Formula  Case  Method  Remark  Result
RuCp2 adsorbed on Cu(100), with half a layer of Cl in fourfold hollows (c(2×2))  coverage 0.99 × 10¹⁴ cm⁻², molecular state  r2SCAN+rVV10  -  deformation energy of the surface 0.00 eV; deformation energy of the adsorbate 0.00 eV; interaction energy of the deformed adsorbate and surface -0.57 eV; nonlocal dispersion term of the adsorption energy -0.46 eV
BCl₃ adsorbate on a clean ZrN(100) substrate  coverage 0.73 × 10¹⁴ cm⁻², molecular state  r2SCAN+rVV10  -  deformation energy of the surface 0.56 eV; deformation energy of the adsorbate 3.17 eV; interaction energy of the deformed adsorbate and surface -6.81 eV; nonlocal dispersion term of the adsorption energy -0.44 eV; zero-point energy change on adsorption 0.01 eV; highest harmonic wavenumber of the adsorbate 1027 cm-1
MoF6 adsorbed on a free monolayer of WS2  coverage 0.72 per nm², intact  r2SCAN+rVV10  the gap nearly closes, so it's sensitive to the cell and method  deformation energy of the surface 0.00 eV; deformation energy of the adsorbate 0.00 eV; interaction energy of the deformed adsorbate and surface -0.34 eV; nonlocal dispersion term of the adsorption energy -0.23 eV
pentakis(dimethylamino)tantalum(V) adsorbed on clean titanium(0001)  coverage 0.84 × 10¹⁴ cm⁻², molecular state  r2SCAN+rVV10  partly dissociated, with a bond stretched by over 18%; may include a change of the slab's magnetic state; the slab's magnetism is unchecked; the slab's magnetism is probably much exaggerated; at best metastable, as a reacted form is lower in r2SCAN+rVV10  deformation energy of the surface 1.37 eV; deformation energy of the adsorbate 4.89 eV; interaction energy of the deformed adsorbate and surface -8.09 eV; nonlocal dispersion term of the adsorption energy -1.31 eV
octafluorocyclobutane adsorbed on θ-TaN(0001), with a full layer of NH in the places of the next N  coverage 1.12 × 10¹⁴ cm⁻², molecular state  r2SCAN+rVV10  an idealized termination  deformation energy of the surface 0.00 eV; deformation energy of the adsorbate 0.01 eV; interaction energy of the deformed adsorbate and surface -0.39 eV; nonlocal dispersion term of the adsorption energy -0.32 eV
MgCp2 adsorbed on Si0.5Ge0.5(100), with OH on each dimer's Si and H on its Ge, on alternate sides of the row  coverage 0.82 × 10¹⁴ cm⁻², molecular state  r2SCAN+rVV10  one random arrangement of the alloy  deformation energy of the surface 0.10 eV; deformation energy of the adsorbate 0.43 eV; interaction energy of the deformed adsorbate and surface -1.38 eV; nonlocal dispersion term of the adsorption energy -0.49 eV
SiH3(NMe2) adsorbed on bare monoclinic WO3(001)  coverage 0.92 × 10¹⁴ cm⁻², molecular state  r2SCAN+rVV10  at best metastable, as a reacted form is lower in r2SCAN+rVV10  deformation energy of the surface 0.38 eV; deformation energy of the adsorbate 0.33 eV; interaction energy of the deformed adsorbate and surface -1.63 eV; nonlocal dispersion term of the adsorption energy -0.50 eV
GeH₄ on the chlorinated rutile TiO₂(110) surface carrying 2.6 terminal and 2.6 bridging Cl atoms per nm²  coverage 0.87 × 10¹⁴ cm⁻², molecular state  r2SCAN+rVV10  at best metastable, as a reacted form is lower in r2SCAN+rVV10  deformation energy of the surface 0.04 eV; deformation energy of the adsorbate 0.02 eV; interaction energy of the deformed adsorbate and surface -0.63 eV; nonlocal dispersion term of the adsorption energy -0.27 eV; zero-point energy change on adsorption 0.05 eV; highest harmonic wavenumber of the adsorbate 2212 cm-1
GaEt3 adsorbed on fluorinated bixbyite In2O3(111), with 3.4 bridging F per nm²  coverage 0.56 × 10¹⁴ cm⁻², molecular state  r2SCAN+rVV10  at best metastable, as a reacted form is lower in r2SCAN+rVV10  deformation energy of the surface 0.23 eV; deformation energy of the adsorbate 0.78 eV; interaction energy of the deformed adsorbate and surface -2.44 eV; nonlocal dispersion term of the adsorption energy -0.63 eV
Cl₂ on clean β-Si₃N₄(0001)  coverage 0.67 × 10¹⁴ cm⁻², molecular state  r2SCAN+rVV10  the surface is metastable, as it has a lower form; at best metastable, as a reacted form is lower in r2SCAN+rVV10  deformation energy of the surface 0.33 eV; deformation energy of the adsorbate 0.19 eV; interaction energy of the deformed adsorbate and surface -1.75 eV; nonlocal dispersion term of the adsorption energy -0.21 eV; zero-point energy change on adsorption 0.03 eV; highest harmonic wavenumber of the adsorbate 410 cm-1
Hf(NMe2)4 adsorbed on Ge(111), with one Cl on each top Ge atom  coverage 0.80 × 10¹⁴ cm⁻², molecular state  r2SCAN+rVV10  the gap nearly closes, so it's sensitive to the cell and method  deformation energy of the surface 0.03 eV; deformation energy of the adsorbate 0.12 eV; interaction energy of the deformed adsorbate and surface -0.75 eV; nonlocal dispersion term of the adsorption energy -0.52 eV
N₂ adsorbate on a clean MgO(100) substrate  coverage 0.71 × 10¹⁴ cm⁻², molecular state  r2SCAN+rVV10  -  deformation energy of the surface 0.01 eV; deformation energy of the adsorbate 0.00 eV; interaction energy of the deformed adsorbate and surface -0.21 eV; nonlocal dispersion term of the adsorption energy -0.09 eV; zero-point energy change on adsorption 0.03 eV; highest harmonic wavenumber of the adsorbate 2420 cm-1
GeH₄ adsorbed on low-cristobalite SiO₂(101) with a surface F density of 4.9 nm⁻²  coverage 0.61 × 10¹⁴ cm⁻², molecular state  r2SCAN+rVV10  -  deformation energy of the surface 0.00 eV; deformation energy of the adsorbate 0.00 eV; interaction energy of the deformed adsorbate and surface -0.21 eV; nonlocal dispersion term of the adsorption energy -0.13 eV; zero-point energy change on adsorption 0.03 eV; highest harmonic wavenumber of the adsorbate 2182 cm-1
SiF4 adsorbed on bare wurtzite ZnO(10-10)  coverage 0.75 per nm², intact  r2SCAN+rVV10  -  deformation energy of the surface 0.80 eV; deformation energy of the adsorbate 3.51 eV; interaction energy of the deformed adsorbate and surface -6.21 eV; nonlocal dispersion term of the adsorption energy -0.27 eV; zero-point energy change on adsorption 0.02 eV; highest harmonic wavenumber of the adsorbate 991 cm-1
iPrOH adsorbed on hydroxylated monoclinic HfO2(001), with 7.6 bridging OH per nm²  coverage 0.95 × 10¹⁴ cm⁻², molecular state  r2SCAN+rVV10  -  deformation energy of the surface 0.35 eV; deformation energy of the adsorbate 0.06 eV; interaction energy of the deformed adsorbate and surface -1.69 eV; nonlocal dispersion term of the adsorption energy -0.34 eV
aniline adsorbed on Si(100)-(2×1), with one Br on each dimer atom  coverage 0.85 × 10¹⁴ cm⁻², molecular state  r2SCAN+rVV10  -  deformation energy of the surface 0.01 eV; deformation energy of the adsorbate 0.01 eV; interaction energy of the deformed adsorbate and surface -0.49 eV; nonlocal dispersion term of the adsorption energy -0.27 eV
N(ads) on bare Nb(110), atomic adsorption  θ = 0.81 nm⁻²  r2SCAN+rVV10  -  deformation energy of the surface 0.59 eV; interaction energy of the deformed adsorbate and surface -8.32 eV; nonlocal dispersion term of the adsorption energy -0.13 eV; zero-point energy change on adsorption 0.09 eV; highest harmonic wavenumber of the adsorbate 660 cm-1